When (2,4-dimethylpentadienyl)(ethylcyclopentadienyl)ruthenium adsorbed on a full inhibitor layer of pyridine (bound by pyridine → pyridine*; 2.5 per nm²) on clean Ru(0001) (supercell area of 1.57 nm²) is calculated with transition-state theory on rev-vdW-DF2//r²SCAN+rVV10 (remark: not checked against measurements; with estimated vibrations), the E_a(molecular desorption, 250 °C) in the Arrhenius rate law is 0.63 eV, the log10 of the first-order rate constant for molecular desorption in s⁻¹ at 150 °C is 11.3 and the log10 of the first-order rate constant for molecular desorption in s⁻¹ at 250 °C is 12.8. We ran transition-state theory on optB88-vdW//r²SCAN+rVV10 on MoCl5 adsorbed on a full inhibitor layer of aniline (bound by aniline + OH* → C6H6N* + H2O; 3.6 per nm²) on wz-CoO(0001) with 5.7 bridging OH nm⁻², as a model of the native oxide on cobalt (supercell area of 1.40 nm²) (remark: not checked against measurements; it binds more strongly between the inhibitors; the adsorbed precursor is ionized, so this holds only at about one per cell; this method nearly closes the oxide's gap; with estimated vibrations) and found that its E_a(molecular desorption, 400 °C) in the Arrhenius rate law is 1.68 eV, its log10 of the first-order rate constant for molecular desorption in s⁻¹ at 250 °C is 0.0, its log10 of the first-order rate constant for molecular desorption in s⁻¹ at 400 °C is 3.7 and its log10 of the first-order rate constant for molecular desorption in s⁻¹ at 550 °C is 5.9. When SiH3Cl adsorbed on a-Al2O3 with a surface OH coverage of 7.2 per nm² (supercell area of 1.11 nm²) is calculated with transition-state theory on ωB97M-V//r²SCAN+rVV10 (remark: not checked against measurements; includes a surface proton's move; one patch of a glass that a learned potential made; the slab has a lower form), the E_a(molecular desorption, 250 °C) in the Arrhenius rate law is 0.95 eV, the log10 of the first-order rate constant for molecular desorption in s⁻¹ at 150 °C is 5.7, the log10 of the first-order rate constant for molecular desorption in s⁻¹ at 250 °C is 7.9, the log10 of the first-order rate constant for molecular desorption in s⁻¹ at 350 °C is 9.3 and the log10 of the first-order rate constant for molecular desorption in s⁻¹ at 450 °C is 10.4. When MoO2Cl2 adsorbed on a full inhibitor layer of trimethoxy(phenyl)silane (bound by SiPh(OMe)3 + H* → SiC8H11O2* + CH4O; 2.1 per nm²), less one molecule per cell, on a-SiO2 with a surface OH coverage of 4.1 per nm² (supercell area of 1.45 nm²) is calculated with transition-state theory on HSE06-D3(BJ)//r²SCAN+rVV10 (remark: not checked against measurements; one patch of a glass that a learned potential made; the reference layer relaxed to a lower form; the slab has a lower form; with estimated vibrations), the E_a(molecular desorption, 400 °C) in the Arrhenius rate law is 1.08 eV, the log10 of the first-order rate constant for molecular desorption in s⁻¹ at 250 °C is 7.2, the log10 of the first-order rate constant for molecular desorption in s⁻¹ at 400 °C is 9.6 and the log10 of the first-order rate constant for molecular desorption in s⁻¹ at 550 °C is 11.1. When H2 adsorbed on Cu2O(100) with 5.6 bridging OH per nm² (a model of copper's native oxide), carrying the product of O-H* + RuO4 → O-RuO3(OH)* (1.43 nm² cell) is calculated with transition-state theory on HSE06-D3(BJ)//r²SCAN+rVV10 (remark: not checked against measurements; the precursor's own reaction is doubtful), the E_a(molecular desorption, 250 °C) in the Arrhenius rate law is 0.02 eV, the log10 of the first-order rate constant for molecular desorption in s⁻¹ at 150 °C is 12.7, the log10 of the first-order rate constant for molecular desorption in s⁻¹ at 250 °C is 12.8, the log10 of the first-order rate constant for molecular desorption in s⁻¹ at 350 °C is 12.8 and the log10 of the first-order rate constant for molecular desorption in s⁻¹ at 450 °C is 12.8. We ran transition-state theory on r²SCAN+rVV10 on Mo(C6H6)2 adsorbed on a full inhibitor layer of (dimethylamino)trimethylsilane (bound by SiMe3(NMe2) → SiC5H14N* + ½ H2; 2.0 per nm²) on clean W(110) (supercell area of 1.48 nm²) (remark: not checked against measurements; a structure isn't fully relaxed; it binds more strongly between the inhibitors; rates may be too high at low temperature; the adsorbed precursor has a lower state, perhaps behind a barrier; with estimated vibrations) and found that its E_a(molecular desorption, 250 °C) in the Arrhenius rate law is 0.42 eV, its log₁₀ of the Arrhenius prefactor for desorption of the intact molecule, in s⁻¹, at 250 °C is 16.4, its log10 of the first-order rate constant for molecular desorption in s⁻¹ at 150 °C is 11.4, its log10 of the first-order rate constant for molecular desorption in s⁻¹ at 250 °C is 12.4 and its log10 of the first-order rate constant for molecular desorption in s⁻¹ at 350 °C is 13.0. When RuO4 adsorbed on NiSi(010) without adsorbates, in the Pnma convention that takes b as the shortest axis (supercell area of 1.13 nm²) is calculated with transition-state theory on r²SCAN+rVV10 (remark: not checked against measurements; the adsorbed molecule has a nearly broken bond; the slab has a lower form), the E_a(molecular desorption, 250 °C) in the Arrhenius rate law is 7.70 eV, the log₁₀ of the Arrhenius prefactor for desorption of the intact molecule, in s⁻¹, at 250 °C is 17.7, the log10 of the first-order rate constant for molecular desorption in s⁻¹ at 150 °C is -74.0, the log10 of the first-order rate constant for molecular desorption in s⁻¹ at 250 °C is -56.4, the log10 of the first-order rate constant for molecular desorption in s⁻¹ at 350 °C is -44.6 and the log10 of the first-order rate constant for molecular desorption in s⁻¹ at 450 °C is -36.0. When pinacolborane adsorbed on TiN(100) (clean surface) (supercell area of 1.16 nm²) is calculated with transition-state theory on rev-vdW-DF2//r²SCAN+rVV10 (remark: not checked against measurements), the E_a(molecular desorption, 250 °C) in the Arrhenius rate law is 1.38 eV, the log10 of the first-order rate constant for molecular desorption in s⁻¹ at 150 °C is 1.9, the log10 of the first-order rate constant for molecular desorption in s⁻¹ at 250 °C is 5.1, the log10 of the first-order rate constant for molecular desorption in s⁻¹ at 350 °C is 7.2 and the log10 of the first-order rate constant for molecular desorption in s⁻¹ at 450 °C is 8.7. We ran transition-state theory on optB88-vdW//r²SCAN+rVV10 on diethylzinc adsorbed on a full inhibitor layer of aniline (bound by aniline → C6H6N* + ½ H2; 2.6 per nm²) on clean Mo(110) (supercell area of 1.54 nm²) (remark: not checked against measurements; its electronic state is in doubt; with estimated vibrations) and found that its E_a(molecular desorption, 250 °C) in the Arrhenius rate law is 0.58 eV, its log10 of the first-order rate constant for molecular desorption in s⁻¹ at 150 °C is 10.0, its log10 of the first-order rate constant for molecular desorption in s⁻¹ at 250 °C is 11.4 and its log10 of the first-order rate constant for molecular desorption in s⁻¹ at 350 °C is 12.2. When tetrakis(ethylmethylamido)hafnium adsorbed on bare C54-phase TiSi2(001) (supercell area of 1.57 nm²) is calculated with transition-state theory on optB88-vdW//r²SCAN+rVV10 (remark: not checked against measurements; includes a rearrangement of the surface; the slab has a lower form), the E_a(molecular desorption, 250 °C) in the Arrhenius rate law is 3.07 eV, the log10 of the first-order rate constant for molecular desorption in s⁻¹ at 150 °C is -13.4, the log10 of the first-order rate constant for molecular desorption in s⁻¹ at 250 °C is -6.4, the log10 of the first-order rate constant for molecular desorption in s⁻¹ at 350 °C is -1.7 and the log10 of the first-order rate constant for molecular desorption in s⁻¹ at 450 °C is 1.7. When tetrakis(dimethylamido)hafnium adsorbed on a full inhibitor layer of aniline (bound by aniline → aniline*; 1.8 per nm²), less one molecule per cell, on clean Pt(111) (supercell area of 1.67 nm²) is calculated with transition-state theory on rev-vdW-DF2//r²SCAN+rVV10 (remark: not checked against measurements; with estimated vibrations), the E_a(molecular desorption, 250 °C) in the Arrhenius rate law is 1.96 eV, the log10 of the first-order rate constant for molecular desorption in s⁻¹ at 150 °C is -0.5, the log10 of the first-order rate constant for molecular desorption in s⁻¹ at 250 °C is 4.0 and the log10 of the first-order rate constant for molecular desorption in s⁻¹ at 350 °C is 7.1. When bis(ethylcyclopentadienyl)ruthenium adsorbed on a full inhibitor layer of acetic acid (bound by AcOH + OH* → C2H3O2* + H2O; 6.7 per nm²), less one molecule per cell, on a-HfO2 with a surface OH coverage of 6.7 per nm² (supercell area of 1.19 nm²) is calculated with transition-state theory on ωB97M-V//r²SCAN+rVV10 (remark: not checked against measurements; one patch of a glass that a learned potential made; with estimated vibrations), the E_a(molecular desorption, 250 °C) in the Arrhenius rate law is 0.66 eV, the log10 of the first-order rate constant for molecular desorption in s⁻¹ at 150 °C is 10.4, the log10 of the first-order rate constant for molecular desorption in s⁻¹ at 250 °C is 11.9 and the log10 of the first-order rate constant for molecular desorption in s⁻¹ at 350 °C is 12.9. When bis(ethylcyclopentadienyl)ruthenium adsorbed on a full inhibitor layer of CF3COOH (bound by CF3COOH + NH2* → C2O2F3* + NH3; 3.4 per nm²), less one molecule per cell, on amorphous Si3N4 with 4.3 NH2 and 4.3 NH per 100 Å² of surface (supercell area of 1.16 nm²) is calculated with transition-state theory on r²SCAN+rVV10 (remark: not checked against measurements; one patch of a glass that a learned potential made; the slab has a lower form; with estimated vibrations), the E_a(molecular desorption, 250 °C) in the Arrhenius rate law is 0.80 eV, the log₁₀ of the Arrhenius prefactor for desorption of the intact molecule, in s⁻¹, at 250 °C is 18.2, the log10 of the first-order rate constant for molecular desorption in s⁻¹ at 150 °C is 8.7, the log10 of the first-order rate constant for molecular desorption in s⁻¹ at 250 °C is 10.6 and the log10 of the first-order rate constant for molecular desorption in s⁻¹ at 350 °C is 11.8. When (tert-butyl)(dimethylamino)dimethylsilane adsorbed on clean Cu(111) (supercell area of 0.88 nm²) is calculated with transition-state theory on r²SCAN+rVV10, the E_a(molecular desorption, 250 °C) in the Arrhenius rate law is 0.84 eV, the log₁₀ of the Arrhenius prefactor for desorption of the intact molecule, in s⁻¹, at 250 °C is 17.4, the log10 of the first-order rate constant for molecular desorption in s⁻¹ at 150 °C is 7.3, the log10 of the first-order rate constant for molecular desorption in s⁻¹ at 250 °C is 9.3, the log10 of the first-order rate constant for molecular desorption in s⁻¹ at 350 °C is 10.5 and the log10 of the first-order rate constant for molecular desorption in s⁻¹ at 450 °C is 11.5. When MoO2Cl2 adsorbed on clean Ir(111) (supercell area of 1.02 nm²) is calculated with transition-state theory on optB88-vdW//r²SCAN+rVV10 (remark: not checked against measurements; the adsorbed molecule has a nearly broken bond), the E_a(molecular desorption, 250 °C) in the Arrhenius rate law is 1.67 eV, the log10 of the first-order rate constant for molecular desorption in s⁻¹ at 150 °C is -1.9, the log10 of the first-order rate constant for molecular desorption in s⁻¹ at 250 °C is 2.0, the log10 of the first-order rate constant for molecular desorption in s⁻¹ at 350 °C is 4.5 and the log10 of the first-order rate constant for molecular desorption in s⁻¹ at 450 °C is 6.4. We ran transition-state theory on optB88-vdW//r²SCAN+rVV10 on MoO2Cl2 adsorbed on a full inhibitor layer of trimethoxy(propyl)silane (bound by Si(nPr)(OMe)3 + H* → SiC5H13O2* + CH4O; 1.6 per nm²) on a-Ta2O5 with a surface OH coverage of 4.7 per nm² (supercell area of 1.27 nm²) (remark: not checked against measurements; one patch of a glass that a learned potential made; the slab has a lower form; with estimated vibrations) and found that its E_a(molecular desorption, 400 °C) in the Arrhenius rate law is 0.94 eV, its log10 of the first-order rate constant for molecular desorption in s⁻¹ at 250 °C is 8.8, its log10 of the first-order rate constant for molecular desorption in s⁻¹ at 400 °C is 10.8 and its log10 of the first-order rate constant for molecular desorption in s⁻¹ at 550 °C is 12.1. We ran transition-state theory on HSE06-D3(BJ)//r²SCAN+rVV10 on tricarbonyl(trimethylenemethane)ruthenium adsorbed on a full inhibitor layer of aniline (bound by aniline + OH* → C6H6N* + H2O; 2.7 per nm²) on amorphous TiO2 with 4.1 OH per nm² (1.46 nm² cell) (remark: not checked against measurements; one patch of a glass that a learned potential made; with estimated vibrations) and found that its E_a(molecular desorption, 250 °C) in the Arrhenius rate law is 0.86 eV, its log10 of the first-order rate constant for molecular desorption in s⁻¹ at 150 °C is 7.3, its log10 of the first-order rate constant for molecular desorption in s⁻¹ at 250 °C is 9.3 and its log10 of the first-order rate constant for molecular desorption in s⁻¹ at 350 °C is 10.6.